Calculated properties

r2SCAN run on NbCo2Ni (space group R-3m), (0001) surface, 18.5 Å film finished: specific surface energy = 2.79 J/m2
r2SCAN run on AgAuS2(010) slab (space group C2/m, no. 12), thickness t = 3.6 Å finished: specific surface energy = 0.58 J/m2